Simulation summary

Q: What does MACE-MPA-0 (machine-learned potential) give for 2H-CuGaO2 in P63/mmc?
A: The shear modulus (VRH average) is 50.71 GPa, the polycrystalline Young's modulus (Hill) is 134.7 GPa, the c11 is 190.6 GPa, the c12 is 69.22 GPa, the c13 is 82.60 GPa and the c33 is 394.7 GPa.

Task: estimate the r²SCAN result for hexagonal Sn2SbBr in P-6m2 (cell parameters taken from Sn2SbCl) (remark: doubtful: differences from other cells or methods may come from unequal k-meshes, smearings or other settings).
Answer: shear modulus (VRH average) 14.84 GPa, polycrystalline Young's modulus (Hill) 40.17 GPa, c11 57.21 GPa, c12 35.03 GPa, c13 42.05 GPa and c33 61.01 GPa

Task: estimate the MACE-MPA-0+D3(BJ) (machine-learned potential) result for delafossite CuInO2.
Answer: shear modulus (VRH average) 29.91 GPa, polycrystalline Young's modulus (Hill) 82.53 GPa, c11 151.4 GPa, c12 68.50 GPa, c13 87.40 GPa and c33 295.8 GPa

Q: What does MACE-MPA-0 (machine-learned potential) give for tetragonal calcium zirconium tin oxide Ca2ZrSnO6 in P4/mmm?
A: The shear modulus (VRH average) is 78.70 GPa, the polycrystalline Young's modulus (Hill) is 201.7 GPa, the c11 is 258.9 GPa, the c12 is 132.2 GPa, the c13 is 76.22 GPa and the c33 is 298.9 GPa.